Calculated properties

aqueous Ge-O scission with H₃PO₄ as the etching species (Ge(OH)₃-OSiH₃ cluster for SiGe oxide), 2 further explicit waters, etchant at 1 mol/L, associative path | ωB97M-V/SMD//B3LYP-D4 (remark: this method missed its lab check) | electronic energy of the reactant complex relative to the isolated reactants -45.6 kJ/mol | relative electronic energy of TS1 (Ge–O bond forming, separated reactants = 0) -36.8 kJ/mol | electronic energy of intermediate 1 (adduct) referenced to the infinitely separated reactants -49.2 kJ/mol | TS2 electronic energy (H transfer, vs. free reactants) -27.8 kJ/mol | electronic energy of the addition intermediate Int2 relative to the separated-reactant asymptote -31.8 kJ/mol | electronic energy change from the separated reactants to transition state 3 (Ge-O bond dissociation) -29.8 kJ/mol
dissociation of SiH₂I₂* into SiH₂I* and I* on the Si-terminated C54 TiSi₂(111) surface precovered with 15.4 F atoms/nm², 1.36 nm² cell | harmonic transition-state theory on rev-vdW-DF2 (remark: this method missed its lab check on clean surfaces' barriers; the layer has a lower arrangement that the search missed; the surface itself rearranges; counts from the reactant's rearranged layer; the top may be too high, as its layer is in a higher form than the reactant's; may include a further rebuilding of the surface) | log₁₀ of the reaction probability per gas-surface collision at 300 °C, without blocking by the layer -22.3
zircon (ZrSiO₄), interstitial F atom, with the pure elements as reservoirs | r²SCAN with HSE06 band edges (remark: a lower state may be missing; not checked against measurements) | formation energy (EF = Eg/2) -0.13 eV | favoured charge state with the Fermi energy at the middle of the band gap -1 e
Cl-passivated 2×1 Ge(100) surface with each dimer atom capped by a single Cl, one impact of a neutral 50 eV Ar atom, incident along the normal, aimed at a point 0.1 Å from the middle of the widest gap between the top atoms, on a line that passes 0.09 Å from Ge 2.6 Å below the top and 1.91 Å from Ge 4.0 Å below the top, slab at 0 K, depths below the host's highest atom, negative above it | r²SCAN molecular dynamics (remark: one trajectory, not a mean) | nearest-neighbor distance of the projectile at t = 0.8 fs 3.70 Å | nearest-neighbor distance of the projectile at t = 5 fs 3.30 Å | nearest-neighbor distance of the projectile at t = 9.2 fs 2.99 Å | nearest-neighbor distance of the projectile at t = 13.4 fs 2.81 Å | nearest-neighbor distance of the projectile at t = 17.6 fs 2.77 Å | nearest-neighbor distance of the projectile at t = 21.9 fs 2.89 Å
an O vacancy with added H and F near the interface of amorphous HfO2 on amorphous InGaZnO4, 0.0 Å into the amorphous HfO2 from interface 1 | hybrid DFT (HSE06) (remark: one site in one model) | total spin moment in charge state +2 0.00 Bohr magnetons
bare cubic TaN(100), distorted, O atom (bonded to 2 Ta of the surface) of adsorbed atomic O, coverage 0.65 per nm² | r²SCAN ΔSCF on r²SCAN+rVV10 geometries (remark: its lab check passed, but had no case like this; the thin slab distorts; the surface is metastable, as it has a lower form; a lower magnetic state wasn't used; the slab is probably too thin, so it may be 0.4 eV off; a bond of the surface opens) | BE(O 1s) relative to the Fermi edge with single-line experimental calibration 530.43 eV
exit-channel complex of the gas-phase MoOF₄ + SiHCl₃ → MoO(SiCl₃)F₃ + HF silylation, singlet | ωB97X-D3(BJ) | H-F internuclear distance for the bond formed in going from reactants to products 0.95 Å | Mayer bond order of the new H–F bond made by the reaction 0.88
ring-opening step cyclo[C(CH)CHCHCHCH]* -> CHCHCHCHCCH* on the Ir(100) surface | r²SCAN+rVV10//rev-vdW-DF2 (remark: the same calculation in rev-vdW-DF2 missed its lab check) | activation barrier relative to the adsorbed reactant 0.80 eV
the reaction CHCHCHCCHCH* → CHCHCCHCCH* + H* on Rh(100) | rev-vdW-DF2 (remark: this method missed its lab check) | activation barrier relative to the adsorbed reactant 0.58 eV
SiO₂(101) (α-cristobalite, 4.9 single silanols/nm²), reaction Ga-O-H* + SiH(NMe2)3 → Ga-O-SiH(NMe2)2* + HNMe2 (next cycle's ligand exchange; following O-H* + GaMe3 → O-GaMe2* + CH4 and then O-GaMe2* + H2O → O-GaMe(OH)* + CH4 and then O-GaMe(OH)* + H2O → O-Ga(OH)2* + CH4; the grafted Ga is bonded to one O and one OH of the surface), 1.63 nm² cell | HSE06-D3(BJ)//r²SCAN+rVV10 with a ωB97M-V cluster correction (remark: not checked against measurements; the starting surface has a lower form) | overall reaction energy ΔE (isolated reactants → isolated products) -1.33 eV
amorphous ternary oxide containing indium and gallium in a mole ratio of 2 to 1, O atom (bonded to 3 In and 1 Ga; 3.73 Å from the defect) at interstitial H (charge +1; as a hydroxyl; nearest metals In at 2.5 Å, In at 2.7 Å, Ga at 2.7 Å, In at 2.7 Å and In at 2.9 Å) | DFT (r2SCAN) (remark: such values missed their lab check; a learned potential made the glass) | ¹⁷O quadrupole coupling C_Q (eQV_zz/h) 2.67 MHz | asymmetry parameter of the nuclear quadrupole interaction 0.48
otherwise clean GaAs(111)B-2×2, reaction C(CH3)3* → H* + CH2C(CH3)2(g) (β-hydride elimination; the group's β H atom goes to the As atom that bore the alkyl) at two atoms of one trimer (As-C(CH3)3 and bare As), 1.66 nm² cell | rev-vdW-DF2//r²SCAN+rVV10 (remark: not checked against measurements; other bonds change too; the initial surface has a lower form) | reaction energy to the separated products 0.97 eV | energy of reaction to the adsorbed products (desorption not included) 0.67 eV
SiH₃Cl* → SiH₃* + Cl* on Br-precovered, Si-terminated tetragonal WSi₂(112) (6.4 Br/nm²), 1.24 nm² cell | optB88-vdW//rev-vdW-DF2 (remark: the same calculation in rev-vdW-DF2 missed its lab check on clean surfaces' barriers; the layer has a lower arrangement that the search missed; the surface itself rearranges; the layer rearranges into a higher form than its reference, and a lower one may exist) | transition-state energy referenced to the vapor-phase reactant 1.36 eV
HfF₄(100) with a single HfF₄ unit added, reaction Hf(HCOO)3* + F* + HCOOH(g) → Hf(HCOO)4* + HF(g) at the added Hf atom (originally bonded to 6 F), 1.52 nm² cell | r²SCAN+rVV10 (remark: not checked against measurements) | reaction energy for uptake of the ligand 0.24 eV
bare surface of amorphous InGaZnO₄, band of the symmetric C-H stretch of CH3 bonded to two Zn (one mode per cell) at the reacting site after the step AlMe2* → AlMe* + Me* (earlier: AlMe3 monomer dissociates at its bond to Me), 1.2 nm² cell | r²SCAN+rVV10 (remark: not checked against measurements; one small patch, and a learned potential made the glass; the product may have lower forms) | IIR per cell (E ⊥ surface) 0.6 km/mol
aqueous oxidation of the Si-Si bond of SiH(OSiH3)(SiH3)-SiH3 (a cluster model of silicon's native oxide) by peracetic acid with HF, 3 further explicit waters, etchant at 1 mol/L, its parts already together, multistep oxidation | r²SCAN-D4/SMD//B3LYP-D4 (remark: this method missed its lab check) | ΔG‡ at 25 °C (maximum rise in G from the reactants or any prior minimum) 72.1 kJ/mol | log10 of the Eyring rate constant per bond (s⁻¹) at 25 °C and 1 M preassociated etchant 0.2